DFT results

Q: What does PBEsol give for Co3La2 (#64)?
A: The total magnetic moment per atom is 0.34 μB per atom.

Q: What does PBEsol give for the (110) facet of TiInF4 (#215) (7.2 Å thin film)?
A: The total magnetic moment per atom is 0.17 μB per atom.

Task: estimate the PBEsol result for a (11-20) slab of TiN (titanium nitride) (~7 Å thick, outermost Ti replaced by Cr).
Answer: total magnetic moment per atom 0.37 μB per atom

Task: estimate the PBE result for the (010) surface of Na2CuO2 (Immm) (4.5 Å film).
Answer: total magnetic moment per atom 0.18 μB per atom

Task: estimate the r2SCAN result for a (110) slab of TiO2 (titanium dioxide) (~10 Å thick, outermost O replaced by S).
Answer: total magnetic moment per atom 0.02 μB per atom

Task: estimate the PBEsol result for TiV2HfO8 (#47).
Answer: total magnetic moment per atom 0.17 μB per atom

Task: estimate the PBEsol result for the (100) facet of Fe2CaP2 (#139) (5.7 Å thin film).
Answer: total magnetic moment per atom 0.18 μB per atom

Q: What does PBE give for VNbTi2O8 (#71)?
A: The total magnetic moment per atom is 0.17 μB per atom.

Q: What does PBE give for CsCl-type CoHf (remark: doubtful)?
A: The total magnetic moment per atom is 0.46 μB per atom.

Task: estimate the PBE result for Ni2Co3Y (#65).
Answer: total magnetic moment per atom 0.80 μB per atom

Q: What does vdW-DF-cx give for a 2D slab of NbVSe4 (#10) (1-layer)?
A: The total magnetic moment per atom is 0.20 μB per atom.

Task: estimate the rVV10 result for a 2D slab of molysite (ferric chloride) (#148) (N = 3 layers) (remark: not the ground state).
Answer: total magnetic moment per atom 1.25 μB per atom